Q: What does PBEsol give for Al₅Ir₂NiCo₂ (space group P1) (Cm ordering)?
A: The net magnetic moment is 0.09 μB per atom.

Task: estimate the r2SCAN result for PtCo₃Fe (space group P2₁/m) (biaxially strained by -1.5% in the (001) plane).
Answer: net magnetic moment 1.73 μB per atom